Calculated properties

Crystal & Symmetry & Case & Method & Remark & Result \\
\hline
BiSb3Se4Te2 & - & neutral Bi on the Se site (Bi_Se) (site 2 of 4) in a sheet, 20-atom cell & DFT (LDA) & doubtful & work function 5.1 eV \\
intermetallic PdRu3 & Pm-3m & (111) surface plane, 17.5 Å film & DFT-PBEsol & - & average nearest-neighbor distance 2.628 Å; film thickness t from the outermost nuclear positions 15.31 Å; minimum nearest-neighbour distance 2.566 Å \\